Calculated properties

| crystal | symmetry | theory | result |
|---|---|---|---|
| CuZnF6 | P-31c, trigonal | DFT (r2SCAN) | magnitude of e²qQ/h at the Zn site 5.33 MHz; highest NQR transition frequency for Zn 1.60 MHz; principal EFG component Vzz at the F site 22.7 ×10²¹ V/m²; (Vxx − Vyy)/Vzz at the F site 0.25 |
| ZrTiSb | Pnma | DFT (r2SCAN) | magnitude of e²qQ/h at the Ti site 12.9 MHz; highest NQR transition frequency for Ti 2.72 MHz; principal EFG component Vzz at the Sb site 3.98 ×10²¹ V/m²; (Vxx − Vyy)/Vzz at the Sb site 0.13; magnitude of e²qQ/h at the Sb site 52.3 MHz; highest NQR transition frequency for Sb 15.6 MHz |
| Zr2Pd9Sb | P4/mmm, tetragonal | DFT (r2SCAN) | magnitude of e²qQ/h at the Sb site 66.2 MHz; highest NQR transition frequency for Sb 19.8 MHz |
| VRu2Be | P4/mmm | DFT (r2SCAN) | magnitude of e²qQ/h at the Ru site 57.5 MHz; highest NQR transition frequency for Ru 17.2 MHz; principal EFG component Vzz at the Be site -0.03 ×10²¹ V/m² |